We ran HSE06 (partly with r²SCAN force constants) + T-matrix on the point defect Mo$_{\mathrm{Ga}}$ in beta-Ga$_{2}$O$_{3}$ (Ga tetrahedral site, +1 charge state, spin state with 2 unpaired electrons) (remark: not checked against measurements; the defect's scattering is probably a little low; a charged defect's resonance can depend on the cell's size; leaves out scattering by the defect's spin or reorientation) and found that its lowest-lying phonon scattering resonance frequency, phase-shift derived, sharp or broad is 1.7 THz.
We ran r2SCAN meta-GGA on the Si vacancy at the vacancy-type Frank partial in Si [No. 227] (Burgers vector 1/3⟨111⟩, line along ⟨110⟩, fault plane (111), core structure: 5/7 ring, with every atom fourfold, one defect per 15.4 Å of line) (remark: this method missed its lab check; may include the metastable core's own relaxation) and found that its E$_{b}$ to the dislocation (E$_{b}$ > 0 attractive), E$_{F}$ − E$_{VBM}$ = 0.15 eV is 2.95 eV and its E$_{b}$ to the dislocation (E$_{b}$ > 0 attractive), E$_{F}$ − E$_{VBM}$ = 0.54 eV is 2.83 eV.